DFT results

When monoclinic Rh$_8$SrK$_7$Rb$_{16}$Cl$_{48}$ [Cm] is calculated with DFT-r2SCAN (remark: the magnetic order is undecided), the net magnetization is 0.01 μB per atom. We ran DFT-r2SCAN on orthorhombic BeNb$_3$C [Cmcm] and found that its net magnetization is 0.00 μB per atom. We ran DFT-HSE06 on monoclinic LaP$_7$ [P2$_1$/c] and found that its net magnetization is 0.00 μB per atom. When trigonal InBi$_3$Si$_6$O$_{18}$ [P3] is calculated with r²SCANh, the net magnetization is 0.00 μB per atom.